DFT results

r²SCAN-D4//ωB97X-D3(BJ) run on gas-phase oxidative addition of H2 to [Rh(acac)(cod)] to give [RhH2(acac)(cod)], acac: acetylacetonate, cod: 1,5-cyclooctadiene (remark: the same calculation in ωB97M-V missed its lab check on activation energies) finished: singlet TS enthalpy relative to isolated reactants (T = 298 K) = 68.8 kJ/mol
RPBE//rev-vdW-DF2 run on loss of one H atom from adsorbed CH3CNHCH2 to the Ru(0001) surface, leaving CH3CNHCH* and H* finished: reaction barrier measured from the adsorbed reactant = 0.24 eV
RPBE//r²SCAN+rVV10 run on initially bare anatase TiO2(101), after replacing 3.4 O per nm² by S, reaction O(surface) + H2S(g) → S(surface) + H2O(g), lateral cell area of 1.16 nm² (remark: not checked against measurements) finished: average reaction energy from zero to this coverage = 0.38 eV, incremental reaction energy, averaged from 2.6 per nm² up to this coverage = 0.40 eV
DFT (LDA) run on monoclinic (P21/c) HfO2 with La on 6.25% of the cation sites and compensating vacancies on 1.56% of the O sites, with the dopants filling adjacent cation planes in turn, normal to the polar phase's c axis, stress-free, Hf30La2O63 cell (remark: not checked against measurements) finished: smallest pseudocubic lattice constant = 5.091 Å, bpc (apc ≤ bpc ≤ cpc) = 5.173 Å, length of the longest pseudocubic cell edge = 5.232 Å
rev-vdW-DF2//r²SCAN+rVV10 run on initially bare Si0.5Ge0.5(100), with buckled dimers (p(2×2)), after adsorbing 3.3 HCl per nm², removal of one surface atom as SiCl(g), lateral cell area of 1.23 nm² (remark: not checked against measurements; an upper bound; one random arrangement of the alloy) finished: ΔE_rem (minimum over sites found, any ligands supplied by the surface) = 5.14 eV
PBEsol ΔSCF on HSE06 geometries run on m-HfO2(001)/a-SiO2 heterostructure, O atom (bonded to 2 Hf at 1.89 to 2.03 Å with an angle of 113°; 4.5 Å from the defect's centre; 0.3 Å into the monoclinic HfO2 from the interface) at an O vacancy with added 2 H (charge 0; 0.3 Å into the amorphous SiO2 from the interface) in a stack (remark: atoms' shifts narrowly missed their lab check; one small model of the interface; atoms move off their sites) finished: O 1s XPS peak shift on the binding-energy scale, measured from the mean position inside the defect-free monoclinic-phase HfO2 = -0.60 eV, initial-state O 1s binding-energy shift with respect to the mean peak position inside the monoclinic HfO2 without the defect = -0.63 eV, final-state contribution to the O 1s core-level shift relative to the average line inside defect-free monoclinic HfO2 = 0.03 eV
r²SCAN+rVV10 run on supported cluster of 6 nickel atoms on bare β-Si3N4(0001), most stable structure that is 3D or stands on the surface (remark: the surface is metastable, as it has a lower form) finished: min. d(Ni–Ni), intracluster = 2.28 Å, nearest-neighbor distance to a surface N atom = 1.87 Å, Q_Bader of the cluster = 1.78 e, Hirshfeld-partitioned net spin moment on the supported cluster = 5.6 μ_B, cluster–substrate binding energy excluding the relaxation of the detached cluster (positive = bound) = 17.35 eV
transition-state theory on r²SCAN-D4//PBE0-D3(BJ) run on gas-phase reaction Sr(NEtMe)2 → SrH(NEtMe) + MeN=CHMe (remark: not checked against measurements; the saddle lies below the separated products) finished: log10 of the high-pressure-limit unimolecular rate constant k∞ in s⁻¹ at 200 °C = 2.7, log10 of the high-pressure-limit unimolecular rate constant k∞ in s⁻¹ at 300 °C = 5.8, log10 of the high-pressure-limit unimolecular rate constant k∞ in s⁻¹ at 400 °C = 7.4